Computed values

| Crystal | Space group | Functional | Remark | Result | experiment |
|---|---|---|---|---|---|
| alpha-TeO₂ | P4₁2₁2 | r2SCAN+rVV10 | - | calculated widest gap near the Fermi level 3.407 eV; calculated gap between filled and empty levels 3.407 eV | optical gap 3.75 eV (α) |
| Hf3Se2 | I4/mmm | optB86b-vdW | doubtful: it includes the strain energy of another functional's geometry | energy of formation -0.96 eV per atom | - |
| BaSr₃Ti₄O₁₂ | P4/mmm | DFT-r2SCAN | - | lattice constant a 3.929 Å; lattice constant c 15.72 Å | - |
| Lu2SbPO8 | P-42m | DFT-HSE06 | - | calculated band gap 4.71 eV | - |